Computed values

Sc2O (space group P-3m1), face: (0 0 1)
functional: DFT-r2SCAN
(001) surface energy (lowest-energy termination): 1.35 J/m²
work function Φ of the (001) surface (lowest-energy termination): 3.61 eV

stannite Cu2ZnGeS4 (space group I-42m)
functional: DFT-r2SCAN
(001) surface energy (lowest-energy termination): 0.493 J/m²

Zr3N2 (space group R-3c), face: (0 0 1)
functional: DFT-r2SCAN
(001) surface energy (lowest-energy termination): 2.21 J/m²

Sc4GeS3 (space group I4/mmm), face: (0 0 1)
functional: DFT-r2SCAN
(001) surface energy (lowest-energy termination): 0.70 J/m²

L12 MnPd3 (space group Pm-3m), face: (0 0 1)
functional: DFT-r2SCAN
(001) surface energy (lowest-energy termination): 1.63 J/m²
work function Φ of the (001) surface (lowest-energy termination): 4.93 eV

Sc3Al5O12 (space group Ia-3d)
functional: DFT-r2SCAN
(001) surface energy (lowest-energy termination): 1.529 J/m²

pyrochlore Cd2Ta2O7
functional: r²SCAN+rVV10
(001) surface energy (lowest-energy termination): 1.467 J/m²

Ti3GaC2 MAX phase, face: (0 0 1)
functional: DFT-r2SCAN
(001) surface energy (lowest-energy termination): 1.77 J/m²
work function Φ of the (001) surface (lowest-energy termination): 4.53 eV

ScSnO (space group P4/nmm), face: (0 0 1)
functional: DFT-r2SCAN
(001) surface energy (lowest-energy termination): 0.81 J/m²

Nb3GaC2 (space group P63/mmc), face: (0 0 1)
functional: DFT-r2SCAN
(001) surface energy (lowest-energy termination): 1.84 J/m²
work function Φ of the (001) surface (lowest-energy termination): 4.28 eV

Ag3Mn(IO3)6 (space group P-1), face: (0 0 1)
functional: DFT-r2SCAN
(001) surface energy (lowest-energy termination): 0.27 J/m²

Th2AlC2 (space group I4/mmm), face: (0 0 1)
functional: r²SCAN+rVV10
(001) surface energy (lowest-energy termination): 1.18 J/m²
work function Φ of the (001) surface (lowest-energy termination): 3.18 eV

ordered Hf0.125Zr0.875 (space group P-6m2), face: (0 0 1)
functional: DFT-r2SCAN
(001) surface energy (lowest-energy termination): 1.74 J/m²
work function Φ of the (001) surface (lowest-energy termination): 4.29 eV

epsilon-Hf3N2, face: (0 0 1)
functional: DFT-r2SCAN
(001) surface energy (lowest-energy termination): 2.60 J/m²

La6Pb3N2 (space group I4/mmm)
functional: DFT-r2SCAN
(001) surface energy (lowest-energy termination): 0.41 J/m²
work function Φ of the (001) surface (lowest-energy termination): 2.88 eV

Zr4CuP (space group P4/mcc), face: (0 0 1)
functional: DFT-r2SCAN
(001) surface energy (lowest-energy termination): 1.57 J/m²
work function Φ of the (001) surface (lowest-energy termination): 3.91 eV

SrLa2Cu6 (space group P6/mmm), face: (0 0 1)
functional: DFT-r2SCAN
(001) surface energy (lowest-energy termination): 0.31 J/m²
work function Φ of the (001) surface (lowest-energy termination): 2.81 eV

ordered Mg0.75Hg0.25Se (space group P-43m)
functional: r²SCAN+rVV10
(001) surface energy (lowest-energy termination): 0.336 J/m²

AgZn2GaSe4 (space group I-42m)
functional: r²SCAN+rVV10
(001) surface energy (lowest-energy termination): 0.564 J/m²

chalcopyrite CuGaTe2
functional: r²SCAN+rVV10
(001) surface energy (lowest-energy termination): 0.511 J/m²

AgHg2InTe4 (space group I-42m)
functional: r²SCAN+rVV10
(001) surface energy (lowest-energy termination): 0.231 J/m²